{"formula": "SrMg2As2", "sg": "P-3m1", "case": "Dy(Sr), in the growth environment that most promotes this defect", "xc": "r2SCAN+rVV10 with HSE06 band edges", "remark": "further charges may be stable", "formation energy with Fermi level in mid gap [eV]": 0.07}
{"formula": "laurite (ruthenium disulfide)", "xc": "r2SCAN with HSE06 band edges", "p type limit above valence band [eV]": -0.37, "n type limit below conduction band [eV]": -1.41}